Calculated properties

According to r2SCAN-D4//ωB97X-D3(BJ), the gas-phase ion-pair formation e⁻ + Si(OH)(OtBu)2 → Si(OH)(OtBu)⁺ + OtBu⁻ + e⁻ (remark: not checked against measurements) has a thermochemical threshold at 0 K of 9.42 eV. At the r2SCAN-D4//ωB97X-D3(BJ) level, F⁻ formation from gaseous SnFI by electron-induced ion-pair dissociation, leaving SnI⁺ (remark: not checked against measurements) shows a thermochemical threshold at 0 K of 8.76 eV.